First-principles data

In8Al4P6SbAs5 (Cm) by DFT (PBEsol) → mixing energy relative to In4Al2P3As3 and In4Al2P3Sb3 in the P3m1 structure 4.522 meV atom⁻¹
ordered MoS1.5Te0.5 (Pmc2_1), neutral S-site vacancy (site 3 of 3), 24-atom supercell, referenced to the pure elements by rVV10 → formation enthalpy 3.08 eV
MgLa2FeO6 (magnesium lanthanum iron oxide) (R-3) by HSE06 hybrid DFT (remark: doubtful: the run may have ended in a false, metastable or unconverged electronic or spin state) → maximum atom-resolved spin moment 1.972 Bohr magnetons
Mg6Se2STe3 (P31m) by r2SCAN meta-GGA → computed Eg 2.31 eV